{"formula": "orthorhombic ordered Cd0.75Hg0.25S (110) surface", "sg": "No. 31", "case": "d_slab = 10.8 Å", "xc": "HSE06", "calculated band gap [eV]": 2.34}
{"formula": "BaSrAl4O8", "sg": "P-31m", "case": "neutral O vacancy (4-fold site), 42-atom cell, from the pure elements", "xc": "HSE06", "defect formation energy [eV]": 6.40}